Calculated properties

Task: estimate the scalar-relativistic r2SCAN result for an isolated Ta⁰–Hg⁰ atom pair (lowest-energy electronic state found).
Answer: ε_HOMO(R = 1.6 Å) -4.18 eV, ε_HOMO(R = 1.8 Å) -3.86 eV, ε_HOMO(R = 2 Å) -3.57 eV, ε_HOMO(R = 2.2 Å) -3.42 eV, ε_HOMO(R = 2.4 Å) -3.34 eV and ε_HOMO(R = 2.6 Å) -3.28 eV